* Sn$_2$LaCa$_3$ (space group Pmc2$_1$): DFT-r2SCAN electric field gradient (EFG) V$_{zz}$ at lanthanum nuclei -3.60 ×10²¹ V/m², asymmetry parameter η of the La EFG tensor 0.23, La quadrupolar coupling constant C$_Q$ (absolute value) 17.9 MHz, position of the highest-frequency peak in the lanthanum NQR spectrum 3.83 MHz
* Pt$_6$Ni$_5$Nb (space group Cmmm): DFT-r2SCAN electric field gradient (EFG) V$_{zz}$ at niobium nuclei -3.02 ×10²¹ V/m², asymmetry parameter η of the Nb EFG tensor 0.97, Nb quadrupolar coupling constant C$_Q$ (absolute value) 23.4 MHz, position of the highest-frequency peak in the niobium NQR spectrum 3.58 MHz
* CoFe$_{14}$Cr (space group Cmmm): DFT-r2SCAN electric field gradient (EFG) V$_{zz}$ at chromium nuclei 1.22 ×10²¹ V/m², asymmetry parameter η of the Cr EFG tensor 0.84, Cr quadrupolar coupling constant C$_Q$ (absolute value) 4.43 MHz, position of the highest-frequency peak in the chromium NQR spectrum 2.46 MHz, electric field gradient (EFG) V$_{zz}$ at cobalt nuclei 3.66 ×10²¹ V/m², asymmetry parameter η of the Co EFG tensor 0.21
* Ti$_5$Si (space group Cmmm): DFT-r2SCAN electric field gradient (EFG) V$_{zz}$ at silicon nuclei -0.62 ×10²¹ V/m², asymmetry parameter η of the Si EFG tensor 0.32
* CoY$_4$Ge$_8$ (space group Pmm2): DFT-r2SCAN electric field gradient (EFG) V$_{zz}$ at cobalt nuclei 1.52 ×10²¹ V/m², asymmetry parameter η of the Co EFG tensor 0.17, Co quadrupolar coupling constant C$_Q$ (absolute value) 15.4 MHz, position of the highest-frequency peak in the cobalt NQR spectrum 3.30 MHz
* YNi4Rh2 (space group I4/mmm): DFT-r2SCAN electric field gradient (EFG) V$_{zz}$ at rhodium nuclei 3.08 ×10²¹ V/m², asymmetry parameter η of the Rh EFG tensor 0.00
* AlNiDy (space group P$\bar{6}$2m): DFT-r2SCAN electric field gradient (EFG) V$_{zz}$ at aluminum nuclei -0.60 ×10²¹ V/m², asymmetry parameter η of the Al EFG tensor 0.69, Al quadrupolar coupling constant C$_Q$ (absolute value) 2.12 MHz, position of the highest-frequency peak in the aluminum NQR spectrum 0.589 MHz
* SnBa$_2$SbO$_6$ (space group Fm$\bar{3}$m): DFT-r2SCAN electric field gradient (EFG) V$_{zz}$ at barium nuclei 0.00 ×10²¹ V/m², electric field gradient (EFG) V$_{zz}$ at tin nuclei 0.00 ×10²¹ V/m², electric field gradient (EFG) V$_{zz}$ at antimony nuclei 0.00 ×10²¹ V/m², electric field gradient (EFG) V$_{zz}$ at oxygen nuclei 11.6 ×10²¹ V/m², asymmetry parameter η of the O EFG tensor 0.00, O quadrupolar coupling constant C$_Q$ (absolute value) 7.16 MHz
* Al$_2$GaV$_2$ (space group C2/c): DFT-r2SCAN electric field gradient (EFG) V$_{zz}$ at vanadium nuclei 3.31 ×10²¹ V/m², asymmetry parameter η of the V EFG tensor 0.87, V quadrupolar coupling constant C$_Q$ (absolute value) 4.17 MHz, position of the highest-frequency peak in the vanadium NQR spectrum 0.821 MHz, electric field gradient (EFG) V$_{zz}$ at gallium nuclei 9.64 ×10²¹ V/m², asymmetry parameter η of the Ga EFG tensor 0.31
* CrAsO4 (space group I41md): r2SCAN+U electric field gradient (EFG) V$_{zz}$ at chromium nuclei 2.58 ×10²¹ V/m², asymmetry parameter η of the Cr EFG tensor 0.63, Cr quadrupolar coupling constant C$_Q$ (absolute value) 9.35 MHz, position of the highest-frequency peak in the chromium NQR spectrum 4.97 MHz, electric field gradient (EFG) V$_{zz}$ at arsenic nuclei 10.9 ×10²¹ V/m², asymmetry parameter η of the As EFG tensor 0.05
* Sr3MgAg3 (space group C2/m): DFT-r2SCAN electric field gradient (EFG) V$_{zz}$ at magnesium nuclei 0.08 ×10²¹ V/m², asymmetry parameter η of the Mg EFG tensor 0.19, Mg quadrupolar coupling constant C$_Q$ (absolute value) 0.391 MHz, position of the highest-frequency peak in the magnesium NQR spectrum 0.117 MHz
* Al$_4$Mo$_2$Yb (space group I4/mmm): DFT-r2SCAN electric field gradient (EFG) V$_{zz}$ at molybdenum nuclei -10.7 ×10²¹ V/m², asymmetry parameter η of the Mo EFG tensor 0.00, Mo quadrupolar coupling constant C$_Q$ (absolute value) 5.70 MHz, position of the highest-frequency peak in the molybdenum NQR spectrum 1.71 MHz, electric field gradient (EFG) V$_{zz}$ at aluminum nuclei -3.08 ×10²¹ V/m², asymmetry parameter η of the Al EFG tensor 0.35
* Al$_2$Mg$_3$La (space group Immm): DFT-r2SCAN electric field gradient (EFG) V$_{zz}$ at lanthanum nuclei 12.3 ×10²¹ V/m², asymmetry parameter η of the La EFG tensor 0.07, La quadrupolar coupling constant C$_Q$ (absolute value) 61.2 MHz, position of the highest-frequency peak in the lanthanum NQR spectrum 13.1 MHz
* Bi$_2$Ba$_5$P (space group C2/c): r2SCAN+rVV10 electric field gradient (EFG) V$_{zz}$ at bismuth nuclei 7.80 ×10²¹ V/m², asymmetry parameter η of the Bi EFG tensor 0.98, Bi quadrupolar coupling constant C$_Q$ (absolute value) 79.6 MHz, position of the highest-frequency peak in the bismuth NQR spectrum 12.2 MHz, electric field gradient (EFG) V$_{zz}$ at phosphorus nuclei 1.77 ×10²¹ V/m², asymmetry parameter η of the P EFG tensor 0.79
* Ga$_2$InIr$_3$ (space group P4/mmm): DFT-r2SCAN electric field gradient (EFG) V$_{zz}$ at indium nuclei -5.41 ×10²¹ V/m², asymmetry parameter η of the In EFG tensor 0.00, In quadrupolar coupling constant C$_Q$ (absolute value) 101 MHz, position of the highest-frequency peak in the indium NQR spectrum 16.8 MHz, electric field gradient (EFG) V$_{zz}$ at gallium nuclei -0.88 ×10²¹ V/m², asymmetry parameter η of the Ga EFG tensor 0.00
* CrGaCsF$_6$ (space group Imma): r2SCAN+U electric field gradient (EFG) V$_{zz}$ at cesium nuclei 3.12 ×10²¹ V/m², asymmetry parameter η of the Cs EFG tensor 0.23, Cs quadrupolar coupling constant C$_Q$ (absolute value) 0.258 MHz, position of the highest-frequency peak in the cesium NQR spectrum 0.055 MHz, electric field gradient (EFG) V$_{zz}$ at gallium nuclei 5.31 ×10²¹ V/m², asymmetry parameter η of the Ga EFG tensor 0.02
* Ni$_3$GeAs (space group Pmmn): DFT-r2SCAN electric field gradient (EFG) V$_{zz}$ at germanium nuclei -11.4 ×10²¹ V/m², asymmetry parameter η of the Ge EFG tensor 0.31, Ge quadrupolar coupling constant C$_Q$ (absolute value) 54.2 MHz, position of the highest-frequency peak in the germanium NQR spectrum 8.96 MHz, electric field gradient (EFG) V$_{zz}$ at arsenic nuclei -8.44 ×10²¹ V/m², asymmetry parameter η of the As EFG tensor 0.39
* Ba2Pt4Bi3Sb (space group P-4m2): r2SCAN+rVV10 electric field gradient (EFG) V$_{zz}$ at barium nuclei -0.79 ×10²¹ V/m², asymmetry parameter η of the Ba EFG tensor 0.71, Ba quadrupolar coupling constant C$_Q$ (absolute value) 4.49 MHz, position of the highest-frequency peak in the barium NQR spectrum 2.43 MHz, electric field gradient (EFG) V$_{zz}$ at antimony nuclei -13.0 ×10²¹ V/m², asymmetry parameter η of the Sb EFG tensor 0.00
* La2RuZnC (space group P4/mmm): DFT-r2SCAN electric field gradient (EFG) V$_{zz}$ at lanthanum nuclei -28.6 ×10²¹ V/m², asymmetry parameter η of the La EFG tensor 0.39, La quadrupolar coupling constant C$_Q$ (absolute value) 142 MHz, position of the highest-frequency peak in the lanthanum NQR spectrum 30.1 MHz, electric field gradient (EFG) V$_{zz}$ at ruthenium nuclei -27.6 ×10²¹ V/m², asymmetry parameter η of the Ru EFG tensor 0.00
* AgPt$_8$Ba$_3$ (space group R3m): DFT-r2SCAN electric field gradient (EFG) V$_{zz}$ at silver nuclei -1.48 ×10²¹ V/m², asymmetry parameter η of the Ag EFG tensor 0.00
* SrCu7O12 (space group Im-3): DFT-r2SCAN electric field gradient (EFG) V$_{zz}$ at strontium nuclei 0.00 ×10²¹ V/m², electric field gradient (EFG) V$_{zz}$ at oxygen nuclei -15.9 ×10²¹ V/m², asymmetry parameter η of the O EFG tensor 0.29, O quadrupolar coupling constant C$_Q$ (absolute value) 9.84 MHz, position of the highest-frequency peak in the oxygen NQR spectrum 2.90 MHz
* Ba2ZnIn7 (space group P-4m2): DFT-r2SCAN electric field gradient (EFG) V$_{zz}$ at barium nuclei 3.28 ×10²¹ V/m², asymmetry parameter η of the Ba EFG tensor 0.49, Ba quadrupolar coupling constant C$_Q$ (absolute value) 18.7 MHz, position of the highest-frequency peak in the barium NQR spectrum 9.74 MHz, electric field gradient (EFG) V$_{zz}$ at zinc nuclei -3.56 ×10²¹ V/m², asymmetry parameter η of the Zn EFG tensor 0.00
* SnGa$_2$LiBr$_5$ (space group Cmc2$_1$): r2SCAN+rVV10 electric field gradient (EFG) V$_{zz}$ at lithium nuclei 0.034 ×10²¹ V/m², asymmetry parameter η of the Li EFG tensor 0.75, Li quadrupolar coupling constant C$_Q$ (absolute value) 0.033 MHz, position of the highest-frequency peak in the lithium NQR spectrum 0.018 MHz, electric field gradient (EFG) V$_{zz}$ at tin nuclei -4.95 ×10²¹ V/m², asymmetry parameter η of the Sn EFG tensor 0.39
* Fe$_5$CrP$_6$O$_{24}$ (space group R3): r2SCAN+U electric field gradient (EFG) V$_{zz}$ at chromium nuclei 0.62 ×10²¹ V/m², asymmetry parameter η of the Cr EFG tensor 0.00, Cr quadrupolar coupling constant C$_Q$ (absolute value) 2.26 MHz, position of the highest-frequency peak in the chromium NQR spectrum 1.13 MHz